Computed values

With r2SCAN ΔSCF on r2SCAN+rVV10 geometries, we obtain for a surface O atom (bonded to 2 H and Hf; donating an H bond to O; 0.3 Å below the adsorbate-free surface's top heavy atom) beside reacted HBr (split into Br (on Hf) and H (on O)) on hydroxylated monoclinic HfO2(-111), with 2.3 terminal OH, 2.3 bridging OH and 2.3 H2O per nm² (coverage 0.76 per nm²) (remark: its lab check passed, but had no case like this; other products may be lower) an O 1s core ionization energy (relative to the vacuum level of the surface with no adsorbate, calibrated using one experimental peak) of 538.42 eV, an E_B(O 1s) − E_B(substrate O 1s) of 3.68 eV, a ΔBE_initial(O 1s) vs. substrate peak of 1.94 eV and a final-state term of ΔE_B(O 1s) relative to the substrate peak of 1.74 eV.